DFT results

| Formula | Case | Theory | Remark | Final-state (screening) part of the N 1s shift (relative to the substrate's own line) [eV] |
|---|---|---|---|---|
| (0001) face of AlN with three quarters of its outermost aluminum atoms bound to NH2 and the remainder to NH3 | surface N atom (bonded to 2 H and Al, and to Al of the adsorbate; donating 2 H bonds to N; 0.1 Å above the adsorbate-free surface's top heavy atom) beside intact adsorbed AlMe2(OiPr), coverage 1.00 per nm² | r²SCAN ΔSCF on r²SCAN+rVV10 geometries | its lab check passed, but had no case like this; the slab has an unscreened polarization field | 0.74 |